DFT results

formula	system	method	remark	result
bare Ag(111) surface	ordered monolayer of the phosphonic acid C2H7O3P (R-PO(OH)2 → RPO3H* + ½ H2, R = ethyl), surface density 4.63 molecules per nm², 1 in each cell	optB88-vdW on rev-vdW-DF2 geometries	not checked against measurements	monolayer formation energy per molecule from the uncoated substrate and the vapor (negative values favorable) -1.36 eV
bare Cu(100) surface	ordered monolayer of the amine C10H6F17N (R-NH2 → RNH2*, R = 1H,1H,2H,2H-perfluorodecyl), surface density 2.63 molecules per nm², 1 in each cell	optB88-vdW on rev-vdW-DF2 geometries	not checked against measurements	monolayer formation energy per molecule from the uncoated substrate and the vapor (negative values favorable) -1.96 eV
bare monoclinic ZrO2(001)	ordered monolayer of the thiol C6H6S (R-SH → RS* + H*, R = phenyl, H* on a surface anion), 3.73 molecules per nm², 1 per cell	rev-vdW-DF2	not checked against measurements; the surface may rebuild to a lower form	monolayer formation energy per molecule from the uncoated substrate and the vapor (negative values favorable) -1.57 eV; energy change per unit area on reaction of the gas with the uncoated surface (negative if energy is released) -5.9 eV/nm²
bare wurtzite ZnO(10-10)	ordered monolayer of the thiol C11H24S (R-SH → RS* + H*, R = undecyl, H* on a surface anion), 2.98 molecules per nm², 1 per cell	BEEF-vdW on rev-vdW-DF2 geometries	not checked against measurements	monolayer formation energy per molecule from the uncoated substrate and the vapor (negative values favorable) -2.37 eV
bare tetragonal W2N(001), of the β-Mo2N type	ordered monolayer of the phosphonic acid C4H11O3P (R-PO(OH)2 → RPO3H* + ½ H2, R = butyl), surface density 3.64 molecules per nm², 2 in each cell	rev-vdW-DF2	not checked against measurements; the uncoated surface has a lower, rebuilt form	monolayer formation energy per molecule from the uncoated substrate and the vapor (negative values favorable) -3.77 eV; energy change per unit area on reaction of the gas with the uncoated surface (negative if energy is released) -13.7 eV/nm²
bare Al(111) surface	ordered monolayer of the alcohol C8H18O (R-OH → RO* + ½ H2, R = octyl), surface density 3.63 molecules per nm², 1 in each cell	rev-vdW-DF2	not checked against measurements; a thicker slab binds a little more weakly	monolayer formation energy per molecule from the uncoated substrate and the vapor (negative values favorable) -1.77 eV; energy change per unit area on reaction of the gas with the uncoated surface (negative if energy is released) -6.4 eV/nm²
bare rutile SnO2(110)	ordered monolayer of the sulfonic acid C8H18O3S (R-SO3H → RSO3* + H*, R = octyl, H* on a surface anion), surface density 2.33 molecules per nm², 1 in each cell	r²SCAN+rVV10 on rev-vdW-DF2 geometries	not checked against measurements; sensitive to the slab's thickness	monolayer formation energy per molecule from the uncoated substrate and the vapor (negative values favorable) -3.94 eV
clean (110) facet of RuAl	ordered monolayer of the alcohol C10H5F17O (R-OH → RO* + ½ H2, R = 1H,1H,2H,2H-perfluorodecyl), surface density 2.28 molecules per nm², 2 in each cell	r²SCAN+rVV10 on rev-vdW-DF2 geometries	not checked against measurements; r2SCAN+rVV10's magnetism here may be an artefact	monolayer formation energy per molecule from the uncoated substrate and the vapor (negative values favorable) -1.83 eV; bare-substrate work function 4.82 eV